Calculated properties

Formula & Symmetry & System & Theory & Remark & Result \\
\hline
protonolysis reaction RhCl3 + CH3C(O)OH → Rh(CH3C(O)O)Cl2 + HCl in the gas phase & - & - & ωB97X-D3(BJ) & - & d(Rh–O) of the new bond in the first product 2.06 angstrom; BO_Mayer(Rh–O) of the new bond in product 1 1.04; Hirshfeld charge q(Rh) in the first product 0.54 e; d(H–Cl) of the new bond in the second product 1.28 angstrom; second-product Mayer bond order for the newly created H–Cl bond 0.99 \\
amorphous ternary oxide containing indium and gallium in a mole ratio of 2 to 1 & - & Ga atom (bonded to 5 O; 3.53 Å from the defect) at an O vacancy (charge 0; the missing O was bonded to 2 In and 1 Ga; nearest metals In at 1.7 Å, Ga at 1.9 Å, In at 2.4 Å, In at 3.4 Å and In at 3.4 Å) & HSE06 on r2SCAN geometries & such values missed their lab check; a learned potential made the glass; it may ionize in a larger cell & nuclear quadrupole coupling constant C_Q of ⁷¹Ga 14.9 MHz \\
reaction 9/2 [Cu(Me-amd)]2(g) + 9 [Al(CH3)2Cl]2(g) → Cu9Al4(s) + 9 Al(Me-amd)Cl2(g) + 5 Al(CH3)3(g) + 21 CH3(g) & - & Me-amd: N,N'-dimethylacetamidinate & RPBE//rev-vdW-DF2 & this method missed its lab check, putting depositions too far uphill & reaction free energy ΔG(T = 400 °C, p_i = 1 bar for each gas) -0.07 eV \\
zinc-blende GeSi & F-43m & interstitial Fe, ordered model, charge +1, 3 unpaired electrons, no free-carrier scattering, 1e20 defects/cm³ & r2SCAN + T-matrix and Boltzmann transport & this method missed its lab check on dopants that give free carriers; leaves out scattering by the defect's spin or reorientation; rough, as its electronic state depends on the k-points; the real, disordered material conducts heat much less well & κ_L at 200 K 78.2 W/(m·K); κ_L at 400 K 44.6 W/(m·K); κ_L at 600 K 33.1 W/(m·K) \\
amorphous In-Ga-Zn-O (In:Ga:Zn = 3:1:2) & - & O atom (bonded to 2 In, 1 Ga and 1 Zn; 3.07 Å from the defect) at an O vacancy with one H 2.1 Å away (charge -1; as H on metal; the missing O was bonded to 3 In; the metals nearest to the vacant site are In at 1.8 Å, In at 2.1 Å, In at 2.5 Å, In at 3.7 Å and In at 3.7 Å) & HSE06 on r2SCAN geometries & such values missed their lab check; a learned potential made the glass; the structure isn't a minimum in HSE06; it may ionize in a larger cell; metals trap two of the electrons, and in HSE06 such forms are almost never as stable as charge +1 & ¹⁷O C_Q -3.76 MHz \\
gas-phase protolysis Rh(EtCp)(chd) + CH3OH → Rh(CH3O)(chd) + EtCpH & - & EtCpH: 1-ethylcyclopentadiene, chd: 1,3-cyclohexadiene & r2SCAN-D4//ωB97X-D3(BJ) & the same calculation in ωB97M-V missed its lab check on transition metals' reaction enthalpies & enthalpy change of the reaction at 298 K 157.0 kJ mol⁻¹ \\
CaF2 & Fm-3m & interstitial Au & r²SCAN & the guest may have taken a host atom's site & nearest-neighbor Au-F distance (charge state +3) 1.93 angstrom; nearest-neighbor Au-F distance (charge state +2) 2.08 angstrom; nearest-neighbor Au-Ca distance (charge state -1) 2.55 angstrom \\
gaseous Ta(NH2)2 & - & name: diamidotantalum & binary-encounter-Bethe (BEB) theory on G0W0 levels//ωB97X-D3(BJ) & not checked against measurements & σ_ion (total, electron impact, 50 eV) 12.8 Å²; σ_ion (total, electron impact, 70 eV) 12.9 Å²; σ_ion (total, electron impact, 100 eV) 12.1 Å²; σ_ion (total, electron impact, 200 eV) 9.34 Å²; σ_ion (total, electron impact, 500 eV) 5.38 Å²; σ_ion (total, electron impact, 1000 eV) 3.24 Å² \\
added La atom in a-In2O3 & - & charge +3, mean over cells & r²SCAN & a learned potential made the glass & Bader net charge q_B of La at the initial site of the migration path 2.19 e; N↑ − N↓ in the initial state of migration 0.0 μ_B; nearest-neighbour distance of La in the initial state of migration 2.30 angstrom; strain energy of the glass in the initial state of migration 5.58 eV \\
the aqueous oxidation of the Ge-H bond of Ge(GeH3)2F-H (a cluster model of germanium) by H2O2 & - & 3 further explicit waters, etchant at 1 mol/L, an alternative to the lowest path found, one-step oxidation & LC-ωPBE-D3(BJ)/SMD//B3LYP-D4 & this method missed its lab check; ωB97M-V's barriers for Ge and SiGe are far above those from measured etch rates & free energy of activation ΔG_act (25 °C, max. rise from reactants or any prior minimum) 171.2 kJ mol⁻¹ \\
magnesium oxide (MgO) & - & Cd–vacancy pair moving on the Mg sublattice, path: the lowest for long-range travel, charge -2 & HSE & not checked against measurements & migration energy 2.05 eV; activation volume for migration (positive when the barrier increases with pressure) 5.5 Å^3; minimum ∂E_m/∂ε_biax over orientations, (001) plane, tensile strain positive -126 meV/%; dE_m/dε for in-plane biaxial strain, (001) plane (ε > 0 in tension, max. over orientations) -54 meV/%; min. dE_m/dε over orientations (uniaxial stress ∥ [110], tensile ε > 0) -146 meV/%; maximum strain derivative of the migration barrier over orientations, uniaxial stress along [110] (tensile strain positive) 26 meV/% \\
bare rutile GeO2(110) & - & ordered monolayer of the thiol C4H10S (R-SH → RS* + H*, R = butyl, H* on a surface anion), 2.8 molecules per nm², 1 per cell & BEEF-vdW on rev-vdW-DF2 geometries & this kind of calculation missed its lab check; sensitive to the slab's thickness; such changes were mostly too negative & surface-dipole contribution to the work function change on coating (vacuum-level step, no band bending) -1.70 eV \\